1. Ge(001)-(2×1):H surface, apart from the reacting sites, reaction SnH3* + H* → SnH2* + H2(g) (elimination from an adsorbed fragment; the group's H leaves with the other site's H) at the two atoms of one dimer (Ge-SnH3 and Ge-H), cell cross-section 2.56 nm² parallel to the surface: RPBE//r²SCAN+rVV10 (remark: not checked against measurements) Ea 1.32 eV
2. bixbyite (Ia-3) Y2O3 with a hydroxylated (111) face carrying bridging OH at an areal density of 3.1 nm⁻², surface Y atom (bonded to 5 O, and to O of the adsorbate; 1.2 Å below the adsorbate-free surface's top heavy atom) beside the adsorbed product of the step OH* + CF3COOH → O2CCF3* + H2O, at a coverage of 0.52/nm²: PBEsol ΔSCF on r²SCAN+rVV10 geometries (remark: its lab check passed, but had no case like this; the product may have lower forms; less sure for a transition metal in a compound) EB(Y 3d5/2) − EB(substrate Y 3d5/2) 0.61 eV
3. cubic gallium(III) antimonide, Si–H defect pair (Si(Sb)–H(i)), charge 0, C3v symmetry, local vibrational mode: the 2nd highest of 4, a bend or wag of H across its bonds to Si and Ga, 2-fold degenerate: r2SCAN (remark: less sure, as it changed much with one k-point) ²⁸Si→³⁰Si isotope shift of the harmonic frequency for the defect's Si atom -1.7 cm^-1
4. surface reaction AlI3* → AlI2* + I* on aluminum-terminated Al3Ta(110) precovered with 3.6 N(CH3)2/nm², 1.4 nm² of surface per periodic cell: r²SCAN+rVV10//rev-vdW-DF2 (remark: the same calculation in rev-vdW-DF2 missed its lab check on clean surfaces' barriers; the layer rearranges into a higher form than its reference, and a lower one may exist; it may split as it lands; no saddle, and the path may rise further) barrier along the proposed path, relative to the adsorbed reactant 0.96 eV